Calculated properties

The reaction Ru(tmm)(CO)3 → Ru(tmm)(CO)2* + CO (Ru(tmm)(CO)3 = tricarbonyl(trimethylenemethane)ruthenium) at a full inhibitor layer of (3-aminopropyl)triethoxysilane (bound by APTES + H* → SiC7H18NO2* + C2H6O; 1.4 per nm²) on amorphous SiO2 with 4.1 OH per 100 Å² of surface (supercell area of 1.45 nm²) was studied in optB88-vdW//r2SCAN+rVV10 (remark: not checked against measurements; one patch of a glass that a learned potential made; other bonds change too; the slab has a lower form), where its ΔE_rxn (separated reactants → adsorbed products) equals 0.84 eV and its overall reaction energy, separated reactants to separated products equals 0.99 eV.

Within rev-vdW-DF2//r2SCAN+rVV10, the reaction Ru(EtCp)2 → Ru(EtCp)* + EtCp* (Ru(EtCp)2 = bis(ethylcyclopentadienyl)ruthenium) at a full inhibitor layer of 3-hexyne (bound by hexyne → C6H9* + ½ H2; 3.3 per nm²), less one molecule per cell, on Mo (110), bare (supercell area of 1.54 nm²) (remark: not checked against measurements; a spectator ligand has slipped on or left its metal; the inhibitors move aside, over an unknown barrier) is found to have a ΔE_rxn (separated reactants → adsorbed products) of 0.99 eV.

Within RPBE//rev-vdW-DF2, the elementary step SiHI* + * → SiI* + H* on Mo3Si(110) with Si termination (remark: not checked against measurements) is found to have an energy of reaction with all species adsorbed separately of 0.08 eV.

C2 dissociation (C2* → 2 C*) over Ru(0001) was studied in RPBE//rev-vdW-DF2 (remark: not checked against measurements), where its energy of reaction with all species adsorbed separately equals -0.68 eV.